Computed values

OH-terminated α-cristobalite SiO2(101) with 4.9 single Si-OH groups per nm², band of the umbrella of SiH3 bonded to O (one mode per cell) at the reacting site before the step O-SiH3* + H2O → O-SiH2(OH)* + H2 (earlier: SiH3(NiPr2) binds at O-H and loses NiPr2 as HNiPr2), cell area 1.6 nm² by r²SCAN+rVV10 (remark: not checked against measurements) => surface-normal component of the infrared intensity per cell 190 km/mol
(2×1) Si(001) with H termination everywhere else, band of the umbrella of GeH3 bonded to Ge (one mode per cell) at the reacting site after the step GeH4(g) → GeH3* + H* (at the two atoms of one dimer (bare Ge and bare Ge)), cell area 2.4 nm² by PBEsol (remark: not checked against measurements; the product may have lower forms) => surface-normal component of the infrared intensity per cell 93 km/mol